Computed values

perovskite CaTiO3:Nd,Al (2 Nd_Ca + 2 Al_Ti per 8 f.u.), one quasi-random cell, stress-free, space group Pm, pseudocubic axes a ≤ b ≤ c, single domain at 0 K and fixed strain by DFT (LDA) (remark: the same calculation in r2SCAN+rVV10 missed its lab check; the perovskite cell's tilts and polarity may come from its cation order; functionals disagree over twofold along one direction; the cell is polar, so this may be a frozen ferroelectric's response; r2SCAN+rVV10 overestimates undoped CaTiO3's permittivity) → isotropic average of the static dielectric tensor 77.6, static ε_r (E ∥ a) 101, static permittivity ε_b 52.4, static relative permittivity along the c axis 79.2
H-terminated InN(0001) apart from the reaction site, reaction CH3* + H* → CH4(g) (recombinative desorption) at two neighbouring top atoms (In-CH3 and In-H), H on three top atoms in four, 1.30 nm² cell by r2SCAN+rVV10 (remark: this method missed its lab check on barriers; its electronic state is in doubt) → backward barrier from the adsorbed products 1.61 eV
amorphous indium gallium oxide with an atomic In:Ga ratio of 1:5, Ga atom (bonded to 5 O; 3.57 Å from the defect) at an O vacancy with one H 2.8 Å away (charge -1; as H on metal; the missing O was bonded to 3 Ga; the metals nearest to the vacant site are Ga at 1.5 Å, Ga at 1.7 Å, Ga at 2.2 Å, Ga at 3.2 Å and Ga at 3.3 Å) by LAK on r2SCAN geometries (remark: such values missed their lab check; a learned potential made the glass; metals trap two of the electrons, and in HSE06 such forms are almost never as stable as charge +1) → ⁷¹Ga quadrupolar coupling constant C_Q -21.3 MHz
a-InGaZnO (In:Ga:Zn = 2:1:3), O atom (bonded to 2 In and 1 Ga; 3.17 Å from the defect) at interstitial H (charge -1; as H on metal; nearest metals In at 1.9 Å, In at 2.0 Å, In at 3.0 Å, Zn at 3.5 Å and Zn at 3.6 Å) by DFT-r2SCAN (remark: not checked against measurements; a learned potential made the glass; usually not the lowest form at this charge; includes a lasting rearrangement of the glass; without the cell's charged background, about 0.2 eV higher per unit of positive charge; with the core hole its sign may differ) → initial-state ΔBE(O 1s) vs. the O mean in the defect-free film -0.22 eV, ΔE_B(O 1s, initial state) with respect to the same site in the defect-free cell -0.07 eV
Ta at the Σ17 (410)[001] symmetric tilt grain boundary in fcc Cu, one solute atom per 0.79 nm² by DFT-PBEsol (remark: only its sign in r2SCAN was checked against measurements) → change in Griffith work of interfacial separation per solute atom (Rice-Wang, negative if embrittling), solute at the energetically preferred site on either fracture surface 0.69 eV
hexagonal La2O3 (P-3m1), Ge on La's site next to a vacancy of O, charge 0, spin 1/2, on the O site with 4 La at a mean 2.39 Å, about Cs symmetry, nucleus: O with 5 La at 2.40 to 2.85 Å, 3.19 Å from the atom with the most spin by DFT-HSE06 (remark: this charge is never the stable one) → PAW-sphere p spin population of the atom 0.016 electrons
amorphous HfO2 on amorphous Al2O3, O atom (bonded to 2 Al at 1.77 to 1.78 Å and 1 Hf at 2.04 Å; 3.7 Å from the defect's centre; 1.0 Å into the amorphous Al2O3 from the interface) at interstitial H (charge +1; 0.7 Å into the amorphous HfO2 from the interface) in a stack by HSE06 ΔSCF (remark: atoms' shifts narrowly missed their lab check; one small model of the interface; includes a wider rearrangement of the stack) → ΔBE (O 1s, same atom, with defect minus without) 0.10 eV
Al(N(CH3)2)2(EtCp) adsorbed on Al-terminated NiAl(100) by r2SCAN+rVV10//rev-vdW-DF2 (remark: the same calculation in rev-vdW-DF2 missed its lab check; an adsorbate's ring lies on the surface, and has nearly left its metal; some starts fell apart, so it may be short-lived) → E_ads (negative if bound) -4.50 eV, formation energy w.r.t. Al(s) + CH4(g) + NH3(g) + H2(g) 7.21 eV
splitting of surface-bound SiCl4 into adsorbed SiCl3 and one chlorine adatom on the silicon-terminated (112) face of tetragonal WSi2 precovered with 6.4 bromine atoms per square nanometer, 1.24 nm² cell by harmonic transition-state theory on RPBE//rev-vdW-DF2 (remark: the surface itself rearranges; the layer rearranges into a lower form than its reference; the layer has a lower arrangement that the search missed; counts from the reactant's rearranged layer; the top may be too high, as its layer is in a higher form than the reactant's; may be too fast, as any rise to the separated fragments isn't counted; the reactant is unbound in this method, so this means little) → lg(k_fwd/s⁻¹) at 200 °C -24.6, lg(k_fwd/s⁻¹) at 300 °C -18.3, lg(k_fwd/s⁻¹) at 400 °C -13.8
α-cristobalite SiO2(101) with 4.9 single silanols per nm², C atom (bonded to 3 C and Sc; one of 2 alike) of intact adsorbed Sc(MeCp)3, coverage 0.61 per nm² by HSE06 ΔSCF on r2SCAN+rVV10 geometries (remark: not checked against measurements; partly dissociated, with a bond stretched by over 18%) → core-level C 1s binding-energy shift (relative to C bonded to 3 C and Sc in gaseous Sc(MeCp)3) -0.29 eV
reaction of adsorbed RhCl(PF3)2 with adsorbed BH2 to form adsorbed Rh(PF3)2 and BH2Cl on Rh(211) by harmonic transition-state theory on RPBE//rev-vdW-DF2 (remark: the barrier may be far too high, as the path may not begin at the reactant's lowest pose; the path may not begin at the reactant's pose; no saddle, as the path falls straight to the products) → base-10 logarithm of the per-site reverse rate constant in s⁻¹ at 300 °C and unit coverages 5.3
gaseous SiF3(hmds)⁻, doublet, anion of: (bis(trimethylsilyl)amino)trifluorosilane by ωB97X-D3(BJ) (remark: the ion is at best metastable) → minimum Si–F distance between central atom and ligand 1.654 Å, largest Si–F separation between centre and ligand 1.713 Å, Si–N interatomic distance (central atom to ligand) 1.788 Å, smallest F-Si-F angle (at the central atom) 92 degrees, largest F-Si-F angle (at the central atom) 164 degrees, smallest F-Si-N angle (at the central atom) 96 degrees
aqueous oxidation of the Ge-Ge bond of GeH3-GeH3 (a cluster model of germanium) by H2SO5, 3 further explicit waters, etchant at 1 mol/L, its parts already together, one-step oxidation by ωB97M-V/SMD//B3LYP-D4 (remark: this method missed its lab check; the change with temperature is unreliable; B3LYP-D4 and ωB97M-V disagree, so the saddle may be misplaced; probably too high, as this functional overestimates saddles with a long O-O bond; ωB97M-V's barriers for Ge and SiGe are far above those from measured etch rates) → activation free energy at 80 °C (largest rise from the reactants or any earlier minimum) 162.0 kJ/mol, log10 k (Eyring, per bond, k in s⁻¹, 80 °C, 1 M preassociated etchant) -11.1, activation free energy at 130 °C (largest rise from the reactants or any earlier minimum) 169.8 kJ/mol, log10 k (Eyring, per bond, k in s⁻¹, 130 °C, 1 M preassociated etchant) -9.1
monoclinic zirconium dioxide, substitutional platinum on the zirconium site (Pt_Zr), charge +1, spin 1/2, about C1 symmetry by DFT-HSE06 → integrated spin density summed over all O sites 0.74 electrons, integrated spin density summed over all Pt sites 0.27 electrons, integrated spin density summed over all Zr sites -0.01 electrons
a-ZrF4, ligand transfer F* + SiCl2(CH3)2 → Cl* + SiFCl(CH3)2, which hands Cl to a top Zr atom (originally bonded to 6 F), 1.39 nm² cell by HSE06-D3(BJ)//r2SCAN+rVV10 (remark: r2SCAN+rVV10 missed its lab check on barriers; one site of one small amorphous model) → barrier height measured from the adsorbed state 0.70 eV, E_TS relative to the separated reactants 0.14 eV, backward barrier from the adsorbed product state 0.97 eV, overall activation barrier including product desorption (maximum energy increase from any state to a subsequent one) 0.70 eV
amorphous indium gallium oxide with an atomic In:Ga ratio of 3:1, In atom (bonded to 6 O at 2.10 to 2.32 Å), defect-free, quenched sample 6 by HSE06 on r2SCAN geometries (remark: such values missed their lab check, which had only other elements; a learned potential made the glass) → indium-115 quadrupolar coupling C_Q 240 MHz
IrSi (Pnma), Ta migration by the vacancy mechanism, on Ir's site, paired with a vacancy of Ir, axes b < a < c by DFT-r2SCAN (remark: this method missed its lab check; an upper bound) → E_a for diffusion at constant c_v 3.13 eV
monoclinic hafnia, fluorine–indium complex (F_O–In_Hf), charge -1, spin 1/2, on the O site with 3 Hf at a mean 2.08 Å, about C1 symmetry, nucleus: In with 6 O at 2.16 to 2.41 Å and 1 F at 2.28 Å, part of the defect and with the most spin by DFT-HSE06 (remark: this charge is never the stable one; the isotropic part lacks core polarization) → ¹¹⁵In isotropic hyperfine constant 12963 MHz, anisotropic ¹¹⁵In hyperfine interaction constant b (A∥ = a + 2b) 12.5 MHz
4H-silicon carbide, aluminum–boron complex (Al_Si–B_C), 4H polytype, charge +1, spin 1/2, on the hexagonal site of Si and the quasi-cubic site of C, about Cs symmetry, nucleus: Al with 3 C at 1.93 Å and 1 B at 2.38 Å, part of the defect, 2.38 Å from the atom with the most spin by DFT-HSE06 (remark: this charge is never the stable one; probably depends on the cell's size; the isotropic part lacks core polarization) → principal ²⁷Al hyperfine coupling of smallest magnitude -9.22 MHz, principal ²⁷Al hyperfine coupling of second-largest magnitude -11.1 MHz, largest-magnitude principal component of A(²⁷Al) -12.4 MHz
α-Al2O3 (R-3c), F on O's site next to interstitial H, net spin 0 μB at charge +2 and 1 μB at charge +1, in a metastable form at charge +2 by r2SCAN + one-dimensional multiphonon theory with HSE06 coupling (remark: one charge is never the lowest (negative U); the pair isn't bound at some charges; one vibration describes it poorly; from an extrapolated curve; other routes probably dominate; such values missed their lab check badly, and real capture can be far faster) → electron capture cross-section σ_n at room temperature via direct multiphonon emission, defect charge q = +2 before capture 6.5e-17 cm²
Cl interstitial in amorphous In-Ga-Zn-O (In:Ga:Zn = 1:1:2), at a site where it rests at charge -1 as a chloride ion, with Cl bonded to Zn at 2.42 Å, Ga at 2.54 Å, Zn at 2.61 Å, Fermi level at the conduction band minimum, against ½Cl2 by HISS (remark: a learned potential made the glass; not checked against measurements; one site in one model; includes a lasting rearrangement of the glass) → E^f (q = -1) -1.47 eV
(Li, V)-codoped w-AlN with Li on 12.5% and V on 12.5% of cation sites, stress-free, one quasi-random Al36Li6V6N48 cell, lowest unconstrained path found for polarization reversal in 48 formula units by r2SCAN+rVV10 (remark: not checked against measurements; a structure wasn't relaxed in its final electronic state; a structure has almost no gap, so the k-mesh may be too coarse; sensitive to the k-mesh or electronic state) → barrier height for polarization switching 49.5 meV per formula unit
a-InGaZnO4 (6.9 OH/nm²), band of the Ga-O stretch of OH bonded to Ga (the lower in wavenumber of 2 such; one mode per cell) at the reacting site after the step O-H* + O-AlMe2* → (O)2AlMe* + CH4 (earlier: AlMe3 monomer binds at O-H and loses Me as CH4), 1.2 nm² cell by r2SCAN+rVV10 (remark: not checked against measurements; one small patch, and a learned potential made the glass; noisy force constants; the product may have lower forms) → infrared intensity per cell for polarization perpendicular to the surface 21 km/mol
niobium mononitride (P-6m2, #187), lanthanum impurity atoms dissolved, rich limits set by the pure elements or spontaneous vacancies, ignoring other compounds by RPBE on r2SCAN geometries (remark: the same calculation in r2SCAN missed its lab check) → equilibrium activation energy for diffusion by the Nb vacancy mechanism, relative to its most stable site (Nb-rich limit) 4.89 eV, equilibrium activation energy for diffusion by the Nb vacancy mechanism, relative to its most stable site (N-rich limit) 2.98 eV